NbRu2RhAl2 (space group P4mm), (110) surface, 8.6 Å film / DFT (LDA) / density of states within about 0.2 eV of the Fermi energy: 0.604 states/eV per atom
Ti3Pt5Ag4 (space group Cm) / PBEsol+DMFT / largest lasting magnetic moment of any d shell in the paramagnetic regime: 0.338 Bohr magnetons / maximum short-time (τ = 0) d-shell moment: 1.634 Bohr magnetons / effective mass enhancement: 1.199
trigonal Hf₃Zr₃FeBi₂ (space group P31m) / DFT-r2SCAN / cell length a: 7.858 Å / unit-cell edge length c: 3.653 Å
monoclinic BaMg₄In₈ (space group C2/m) / r²SCAN+SOC / density of states within about 0.4 eV of the Fermi energy: 0.371 states/eV per atom